DFT results

We ran optB88-vdW//rev-vdW-DF2 on the elementary step SiHI* → SiH* + I* over the silicon-terminated (021) facet of C49-phase TiSi$_{2}$ (axis convention a < c < b) (remark: not checked against measurements) and found that its reaction energy (each species adsorbed separately) is -0.67 eV.
We ran r2SCAN+rVV10 on the reaction [C2F3O2]* + Ru(EtCp)2 → EtCp* + [C2F3O2]Ru(EtCp) (Ru(EtCp)2 = bis(ethylcyclopentadienyl)ruthenium) at a full inhibitor layer of CF3COOH (bound by CF3COOH + OH* → C2O2F3* + H2O; 3.4 per nm²), less one molecule per cell, on amorphous SiO$_{2}$ with 4.1 OH/nm² (1.45 nm² cell) (remark: not checked against measurements; one patch of a glass that a learned potential made; the by-product is still bonded; the slab has a lower form) and found that its reaction energy (from the separated reactants to an intermediate that still holds the by-product) is 1.39 eV.
We ran RPBE//rev-vdW-DF2 on decomposition of surface-bound CH$_{2}$NH$_{2}$ to CH$_{2}$* and NH$_{2}$* on Ru/Si-terminated CsCl-type RuSi (110) (remark: not checked against measurements) and found that its reaction energy (each species adsorbed separately) is 0.50 eV.
When the reaction Si-O + NH3 → Si-NH2 + H-O of one molecule with one Si-O bond in a-Al$_{2}$SiO$_{5}$ (at one 1.61 Å bond picked for a low transition state, with the attacked Si bonded to 4 O, and the leaving O to 1 Si and 1 Al at an angle of 122° to the bond) is calculated with rev-vdW-DF2 on r2SCAN+rVV10 geometries (remark: the same calculation in r2SCAN+rVV10 missed its lab check on reaction energies; a learned potential made the glass; other bonds change too; the search is unsure in glasses with a metal; the attacked bond doesn't fully break), the reaction energy (from the free gas and the empty glass, negative if favourable) is 0.49 eV.